First-principles data

## single Ru adatom at a square-microfaceted A step of Ru(0001) whose edge has Al in every third site
RPBE results
remark: the same calculation in r2SCAN+rVV10 missed its lab check on metal adatoms; the added element's arrangement is assumed
adsorption energy at the step's foot, from the free atom (negative if bound): -5.702 eV

## one Ir adatom at the A step of Rh(111), the step with a square microfacet
RPBE results
remark: the same calculation in r2SCAN+rVV10 missed its lab check on metal adatoms; the adatom is metastable, as it's lower once it enters or rearranges the surface
adsorption energy at the step's foot, from the free atom (negative if bound): -5.732 eV

## isolated Ir adatom at a close-packed step edge of Mo(110)
RPBE results
remark: the same calculation in r2SCAN+rVV10 missed its lab check on metal adatoms
adsorption energy at the step's foot, from the free atom (negative if bound): -6.894 eV

## one Ru adatom at the A step of Ir(111), the step with a square microfacet
RPBE results
remark: the same calculation in r2SCAN+rVV10 missed its lab check on metal adatoms; functionals disagree on its spin
adsorption energy at the step's foot, from the free atom (negative if bound): -5.650 eV

## one adsorbed Cu atom at an A-type step (square microfacet) of Cu(111) with an alternating Cu–Ru step edge
RPBE results
remark: the same calculation in r2SCAN+rVV10 missed its lab check on metal adatoms; the added element's arrangement is assumed
adsorption energy at the step's foot, from the free atom (negative if bound): -2.997 eV